Computed values

Al3InN4 (Pm-3m), under uniaxial strain of -3% in the [110] direction | LDA | lowest optical phonon frequency at Γ (imaginary shown as negative) 141.5 cm^-1
YSc2N3 (Cmcm), uniaxial [010] strain of -2.25%, laterally clamped | PBE | average distance from each atom to its closest neighbor 2.139 Å | minimum distance from N to its nearest neighbors 2.097 Å | d_max from N to its first coordination shell 2.344 Å
austenite (Fe) | PBE (remark: not the ground state; doubtful) | elastic modulus C11 328.9 GPa | elastic modulus C12 143.1 GPa | ν_VRH 0.226 | aggregate compressional wave velocity V_P 6.657 km s⁻¹; vs expt.: C11 = 154 GPa (γ (fcc), single crystal, 1428 K, adiabatic, approximate), C12 = 122 GPa (fcc, 1428 K); Fe (bcc, Im-3m): Poisson's ratio = 0.293, longitudinal speed of sound = 5912 m/s (polycrystal)
layered Li2MnO3 | mBJ (remark: doubtful: the k-points may have missed a band edge, or a crossing of bands) | effective mass of electrons 8.15 m_0
Na2CdSnSe4 (I-42m) | MACE-MPA-0 (machine-learned potential) | enthalpy of formation -0.7 eV atom⁻¹
LaLuO3 (C2/m), uniaxial [100] strain of +2%, laterally clamped | PBEsol | E_strain 2.984 meV atom⁻¹ | uniaxial stress (+ tensile, − compressive) 3.615 GPa
YInAlN3 (P21) | SevenNet-l3i5 (machine-learned potential) | enthalpy of formation -0.9 eV atom⁻¹
Bi2FeAlO6 (R-3), +1% biaxial strain in the (0001) plane | PBE | volume per atom 12 Å^3/atom